LAK on r2SCAN geometries predicts that an O atom (bonded to 3 In; 3.59 Å from the defect) at interstitial H (charge -1; as a hydroxyl; nearest metals In at 2.3 Å, In at 2.4 Å, In at 2.4 Å, In at 2.8 Å and In at 2.9 Å) in amorphous mixed oxide of indium, gallium and zinc in the atomic proportions 3:1:2 (remark: such values missed their lab check; a learned potential made the glass; it may ionize in a larger cell; metals trap two of the electrons, and in HSE06 such forms are almost never as stable as charge +1) has a ¹⁷O NMR quadrupolar coupling parameter C_Q of 4.86 MHz.
LAK on r2SCAN geometries predicts that an O atom (bonded to 1 In, 1 Ga and 2 Zn; 2.87 Å from the defect) at an O vacancy holding two H (charge +2; as one H on metal and a hydroxyl; the missing O was bonded to 1 In, 1 Ga and 1 Zn; nearest metals Ga at 1.8 Å, Zn at 2.1 Å, In at 2.1 Å, Ga at 3.0 Å and Zn at 3.6 Å) in amorphous mixed oxide of indium, gallium and zinc in the atomic proportions 2:1:1 (remark: such values missed their lab check; a learned potential made the glass; includes a lasting rearrangement of the glass) has a ¹⁷O NMR quadrupolar coupling parameter C_Q of 2.56 MHz.
LAK on r2SCAN geometries predicts that an O atom (bonded to 3 In and 1 Zn; 3.79 Å from the defect) at interstitial H (charge +1; as a hydroxyl; nearest metals Zn at 2.3 Å, Zn at 2.5 Å, Zn at 2.5 Å, In at 2.6 Å and Ga at 2.7 Å) in amorphous mixed oxide of indium, gallium and zinc in the atomic proportions 1:1:4 (remark: such values missed their lab check; a learned potential made the glass) has a ¹⁷O NMR quadrupolar coupling parameter C_Q of -2.34 MHz.
LAK on r2SCAN geometries gives an O atom (bonded to 4 In; 3.43 Å from the defect) at an O vacancy holding one H (charge +1; as H on metal; the missing O was bonded to 3 In and 1 Zn; nearest metals Zn at 1.9 Å, In at 2.2 Å, In at 2.6 Å, In at 2.7 Å and Zn at 2.7 Å) in a-InZnO (In:Zn = 1:1) (remark: such values missed their lab check; a learned potential made the glass; the sign means little, as η is near 1) a ¹⁷O NMR quadrupolar coupling parameter C_Q of 1.58 MHz.
HSE06 on r2SCAN geometries gives an O atom (bonded to 2 In and 1 Ga; 1.88 Å from the defect) at interstitial H (charge -1; as a hydroxyl; nearest metals Zn at 2.5 Å, In at 2.7 Å, In at 2.8 Å, Ga at 2.9 Å and Zn at 2.9 Å) in amorphous mixed oxide of indium, gallium and zinc in the atomic proportions 2:2:1 (remark: such values missed their lab check; a learned potential made the glass; it may ionize in a larger cell; metals trap two of the electrons, and in HSE06 such forms are almost never as stable as charge +1; includes a lasting rearrangement of the glass; the sign means little, as η is near 1) a ¹⁷O NMR quadrupolar coupling parameter C_Q of -4.23 MHz.
LAK on r2SCAN geometries gives an O atom (bonded to 2 In and 1 Ga; 2.60 Å from the defect) at interstitial H (charge +1; as a hydroxyl; nearest metals Ga at 2.5 Å, In at 2.7 Å, Zn at 3.0 Å, In at 3.2 Å and Ga at 3.6 Å) in a-InGaZnO<sub>4</sub> (cooling rate 270 K/ps) (remark: such values missed their lab check; a learned potential made the glass) a ¹⁷O NMR quadrupolar coupling parameter C_Q of 4.80 MHz.
HSE06 on r2SCAN geometries gives an O atom (bonded to 3 Ga; 2.40 Å from the defect) at interstitial H (charge -1; as H on metal; nearest metals Ga at 1.5 Å, Ga at 2.0 Å, Ga at 3.2 Å, Zn at 3.3 Å and Ga at 3.6 Å) in amorphous Ga-Zn oxide (Ga:Zn = 5:1) (remark: such values missed their lab check; a learned potential made the glass; usually not the lowest form at this charge; includes a lasting rearrangement of the glass) a ¹⁷O NMR quadrupolar coupling parameter C_Q of 6.19 MHz.
HSE06 on r2SCAN geometries gives an O atom (of a hydroxyl; neighbours Ga at 2.01 Å (which has 5 O), Zn at 2.05 Å (5 O), Ga at 2.14 Å (5 O); H at 1.000 Å; 1.0 Å from the defect) at interstitial H (charge -1; as a hydroxyl; nearest metals Zn at 2.5 Å, Ga at 2.5 Å, Ga at 2.6 Å, Ga at 2.8 Å and Ga at 3.2 Å) in amorphous mixed oxide of indium, gallium and zinc in the atomic proportions 2:3:1 (remark: such values missed their lab check; a learned potential made the glass; metals trap two of the electrons, and in HSE06 such forms are almost never as stable as charge +1) a ¹⁷O NMR quadrupolar coupling parameter C_Q of -4.79 MHz and a η<sub>Q</sub> of 0.67.
LAK on r2SCAN geometries predicts that an O atom (bonded to 1 In, 1 Ga and 1 Zn; 3.11 Å from the defect) at an O vacancy (charge 0; the missing O was bonded to 2 In and 2 Ga; nearest metals Ga at 1.5 Å, Ga at 1.9 Å, In at 2.4 Å, In at 2.5 Å and Zn at 3.5 Å) in amorphous mixed oxide of indium, gallium and zinc in the atomic proportions 4:2:3 (remark: such values missed their lab check; a learned potential made the glass; it may ionize in a larger cell) has a ¹⁷O NMR quadrupolar coupling parameter C_Q of 3.73 MHz.
DFT (r2SCAN) gives an O atom (bonded to 3 Ga at 1.88 to 1.92 Å) (the higher in coupling of 2 such) in non-crystalline Ga<sub>2</sub>O<sub>3</sub> (undefected host, quenched structure no. 2) (remark: such values missed their lab check; a learned potential made the glass) a ¹⁷O NMR quadrupolar coupling parameter C_Q of 5.43 MHz and a η<sub>Q</sub> of 0.68.
DFT (r2SCAN) gives an O atom (bonded to 2 In, 1 Ga and 1 Zn; 2.65 Å from the defect) at an O vacancy holding one H (charge -1; as H on metal; the missing O was bonded to 2 In, 1 Ga and 1 Zn; nearest metals In at 2.0 Å, Zn at 2.0 Å, Ga at 2.5 Å, In at 2.6 Å and Zn at 3.1 Å) in amorphous mixed oxide of indium, gallium and zinc in the atomic proportions 1:3:6 (remark: such values missed their lab check; a learned potential made the glass; the structure isn't a minimum in HSE06; metals trap two of the electrons, and in HSE06 such forms are almost never as stable as charge +1; includes a lasting rearrangement of the glass) a ¹⁷O NMR quadrupolar coupling parameter C_Q of 1.63 MHz and a η<sub>Q</sub> of 0.45.
LAK on r2SCAN geometries predicts that an O atom (bonded to 3 In and 1 Ga at 1.90 to 2.36 Å) in amorphous In-Ga-Zn oxide (In:Ga:Zn = 3:1:1) (defect-free, quenched sample 4) (remark: such values missed their lab check; a learned potential made the glass) has a ¹⁷O NMR quadrupolar coupling parameter C_Q of -2.05 MHz.